DFT results

HISS gives the (11-20) surface of SnGe3 (R-3) (10.3 Å film) a density of states within about 0.2 eV of the Fermi energy of 0.223 states/eV per atom.

r2SCAN predicts that AlCo$_4$Nb (F$\bar{4}$3m) has a density of states within about 0.4 eV of the Fermi energy of 0.968 states/eV per atom, a degree of spin polarisation around E$_F$ of -48.57 % and a largest atomic spin magnetic moment of 1.670 μ_B.

r2SCAN gives VK$_2$Cl$_3$F (Immm) (remark: not the ground state) a reciprocal of the direction-averaged inverse hole effective mass of 2.369 m_e and a largest atomic spin magnetic moment of 2.375 μ_B.

r2SCAN predicts that BaSr2O3 (Immm) has a heat of formation of -2.88 eV atom⁻¹.

r2SCAN predicts that Sn$_2$Cu (Pnma) has a mean atomic volume of 21.4 A^3/atom.

r2SCAN+SOC predicts that a zinc-on-silicon substitution (4-fold site) in NiIrSi$_4$ (R$\bar{3}$m) (substituted fraction x = 1/16) has a density of states within about 0.4 eV of the Fermi energy of 0.247 states/eV per atom.

r2SCAN+D4 gives a tellurium-on-selenium substitution in a sheet of Th$_2$S$_2$SeH$_2$ (substituted fraction x = 1/4) a calculated widest band gap in the vicinity of the Fermi level of 3.122 eV and a calculated gap between the highest occupied and lowest unoccupied levels of 3.122 eV.

MACE-MPA-0 (machine-learned potential) predicts that Ga$_2$Au$_5$PdSr$_2$ (P4mm) has a mean atomic volume of 22.8 A^3/atom.